D019 MoCo3 (P63/mmc), -1% uniaxial strain along [1-100] | SevenNet-0 (machine-learned potential) | energy relative to the unstrained cell 0.778 meV/atom | uniaxial stress, positive in tension -2.180 GPa